marcasite FeS2 (Pnnm), at 15 GPa; PBEsol; maximum distance from Fe to its first-shell neighbors 2.163 Å; volumetric change -7.027 %